We ran LAK + Boltzmann transport with a constant relaxation time on Sr₃Hg₂ (space group P4/mbm, tetragonal) (r²SCAN geometry) (remark: the same calculation in r2SCAN missed its lab check on Hall coefficients for a constant mean free path; a lower, magnetic state may exist; the mean Hall coefficient's sign depends on the scattering that is assumed) and found that its ordinary RH at 295 K (H ∥ a, low-field limit, negative if electron-like) is -0.414 ×10⁻¹⁰ m³/C, its low-field ordinary RH (295 K, H ∥ c) is 2.58 ×10⁻¹⁰ m³/C and its orientationally averaged weak-field ordinary Hall coefficient at 295 K is 0.586 ×10⁻¹⁰ m³/C.
When the gas-phase reaction InH2Br → InH + HBr is calculated with transition-state theory on ωB97M(2)//PBE0-D3(BJ) (remark: not checked against measurements), the log10 of the high-pressure-limit rate constant in s⁻¹ at 200 °C is -7.5, the log10 of the high-pressure-limit rate constant in s⁻¹ at 300 °C is -3.8 and the log10 of the high-pressure-limit rate constant in s⁻¹ at 400 °C is -1.2.
When the Hᵢ-Zn_Al associate in AlN (aluminum nitride) (lowest formation energy configuration for each q) is calculated with DD-r2SCAN (remark: not checked against measurements), the V_rel (q = +1, EF = VBM) is 8.7 Å³, the charge-state +1 relaxation volume, Fermi level pinned to the conduction band edge is 15.8 Å³, the change in formation energy per unit tensile biaxial strain in the (001) plane for charge state +1 with the Fermi level at the valence band maximum is -24 meV/%, the strain sensitivity of the defect formation energy under [100] uniaxial tensile stress, signed minimum over orientations (q = +1, Fermi level at VBM) is -45 meV/% and the strain coefficient of the formation energy (tension positive) for uniaxial loading along [100] with free lateral relaxation, most positive over orientations, charge +1, Fermi level at EV is 10 meV/%.
When parallel-stacked bilayer BN sliding from the Ab Bc to the Ab Ca configuration (in-plane lattice strained -4% along both axes, site letters run upward, cations lowercase and anions uppercase) is calculated with optB86b-vdW (remark: not checked against measurements), the lattice const. (fixed to the 1L value at this strain) is 2.410 Å, the change in the electrostatic potential jump, upper minus lower vacuum is -228.9 mV, the out-of-plane 2D switchable polarisation (magnitude of ΔPz/2) is 1.013 pC/m, the 2D elastic stiffness constant C11 of the monolayer is 370.8 N/m and the 2D elastic stiffness constant C12 of the monolayer is 122.0 N/m.